First-principles data

MgAl2Ti3O10 (P-1); r²SCAN; bulk modulus B 197 GPa
tantalum carbide (P6_3/mmc); r2SCAN+rVV10; bulk modulus B 345 GPa; vs experimental value: TaC (Fm-3m): bulk modulus = 330 GPa (298 K, isothermal)